First-principles data

formula & system & functional & remark & highest temperature of the ALD window (scanned from 50 to 400 °C) [°C] \\
\hline
thermal ALD of Ru on Ru(0001) from Ru(chd)(CO)3, then O2 & doses: 10 Pa for 2 s then 100 Pa for 10 s, with 5 s purges, chd: 1,3-cyclohexadiene & a mean-field microkinetic model on rev-vdW-DF2 (worse than guessing on published processes) & this model missed its lab check; the model has no sink for the precursor's carbon, so any that stays limits growth; no sign that the precursor is stable; rests on which adsorbates are assumed to crowd each other; the precursor may go on decomposing, so the real window may end far lower; the film may be impure; by-products leave only because the model's crowding weakens their binding & 100 \\